Simulation summary

formula & system & functional & remark & ΔE vs. Pca2_1 [meV per formula unit] \\
\hline
tetragonal (P42/nmc) Hf0.5Zr0.5O2 with Sn on 6.25% of the cation sites and uncompensated vacancies on 3.12% of the O sites & stress-free, one quasi-random Hf15Zr15Sn2O62 cell & DFT-LDA & the same calculation in r2SCAN+rVV10 missed its lab check & 17.2 \\